crystal; symmetry; case; functional; remark; result
(10-11)-oriented rhombohedral NaErSe2 surface; R-3m, #166; outermost layer a half layer of Na, subsurface Se, from the bulk band edges; HSE06; 4f levels left out; VBM depth below vacuum 5.47 eV
Cd0.057Pb0.943Se; Fm-3m, #225; random-alloy phase; HSE06; -; calculated energy gap 0.91 eV